First-principles data

PBEsol predicts that tetragonal WB (+1.6% biaxial strain parallel to (001), zero out-of-plane strain) has a density of states within about 0.2 eV of the Fermi level of 0.309 states/eV per atom, an energy relative to the unstrained cell of 12.79 meV/atom and a mean in-plane stress, positive in tension of 12.27 GPa. PBE predicts that NbPtSe4 (niobium platinum selenide) (P2/m) has a density of states within about 0.2 eV of the Fermi level of 0.610 states/eV per atom. r2SCAN predicts that MoAg (Cmmm) (+1.6% biaxial strain in the (001) plane) has a density of states within about 0.2 eV of the Fermi level of 0.674 states/eV per atom and a mean Fermi velocity of 5.922 10⁵ m/s. PBEsol gives Fe2Co3Pt3 intermetallic (P-4m2) (strained +4.5% in shear between [001] and [100]) a density of states within about 0.2 eV of the Fermi level of 0.846 states/eV per atom, a spin polarisation near the Fermi level of -43.51 %, a largest spin moment on one atom of 2.953 μB, an energy relative to the unstrained cell of 11.27 meV/atom and a shear stress of 6.308 GPa. LDA predicts that WVN2 (tungsten vanadium nitride) (P3m1) has a density of states within about 0.2 eV of the Fermi level of 0.794 states/eV per atom. optB88-vdW predicts that RuCo3 intermetallic (R-3m) ((0001) plane strained biaxially by -3%) has a density of states within about 0.2 eV of the Fermi level of 1.342 states/eV per atom, a mean Fermi velocity of 3.183 10⁵ m/s, a spin polarisation near the Fermi level of -26.66 % and a largest spin moment on one atom of 1.507 μB. r2SCAN gives NbCrC (niobium chromium carbide) (P4/nmm) a density of states within about 0.2 eV of the Fermi level of 0.535 states/eV per atom. MS2 predicts that LaRh3B2 (lanthanum rhodium boride) (P6/mmm) has a density of states within about 0.2 eV of the Fermi level of 0.530 states/eV per atom. PBE gives Sr2RuSnO6 (strontium ruthenium tin oxide) (P4/mmm) (at p = 8 GPa) (remark: not the ground state; doubtful) a density of states within about 0.2 eV of the Fermi level of 0.316 states/eV per atom, a spin polarisation near the Fermi level of -4.32 % and a largest spin moment on one atom of 1.180 μB. PBEsol predicts that Zr2MoN3 (zirconium molybdenum nitride) (P-3m1) (+2% biaxial strain parallel to (0001), zero out-of-plane strain) has a density of states within about 0.2 eV of the Fermi level of 0.561 states/eV per atom, an energy relative to the unstrained cell of 15.93 meV/atom and a mean in-plane stress, positive in tension of 11.20 GPa. LDA gives SnCdSe2 (tin cadmium selenide) (P-6m2) (keeping the SnHgSe2 lattice) (remark: doubtful) a density of states within about 0.2 eV of the Fermi level of 0.056 states/eV per atom. revPBE predicts that WHfO4 (tungsten hafnium oxide) (Cmmm) has a density of states within about 0.2 eV of the Fermi level of 0.790 states/eV per atom. PBE gives β′-TaRu ((001) plane strained biaxially by +1%) a density of states within about 0.2 eV of the Fermi level of 1.042 states/eV per atom, a mean Fermi velocity of 4.606 10⁵ m/s, an energy relative to the unstrained cell of 3.586 meV/atom and a mean in-plane stress, positive in tension of 3.464 GPa. revTPSS predicts that FeCo3 (Cmmm) (-2.4% biaxial strain in the (001) plane) has a density of states within about 0.2 eV of the Fermi level of 0.914 states/eV per atom, a mean Fermi velocity of 3.298 10⁵ m/s, a spin polarisation near the Fermi level of -64.48 % and a largest spin moment on one atom of 2.472 μB. PBE+D3(BJ) predicts that Cu2CdSiO4 (P-3m1) has a density of states within about 0.2 eV of the Fermi level of 0.445 states/eV per atom. PBEsol gives InBP2 (P-4m2) (remark: doubtful) a density of states within about 0.2 eV of the Fermi level of 0.025 states/eV per atom.